Simulation summary

[DFT-PBE] Y3ScO6 (space group Cmc21): volume = 13.8 Å³/atom
[DFT-r2SCAN] Ga2NSb (space group R3m, No. 160): density of states within about 0.2 eV of the Fermi level = 0.288 states/eV per atom, mean Fermi velocity = 5.415 10⁵ m/s